Simulation summary

formula	symmetry	method	result
hcp Au	P63/mmc	LDA (VWN)	density of states within about 0.2 eV of the Fermi energy 0.298 states/eV per atom; mean Fermi speed 12.90 10⁵ m/s
hexagonal Zr4AsN2S	No. 187	revTPSS	density of states within about 0.2 eV of the Fermi energy 0.378 states/eV per atom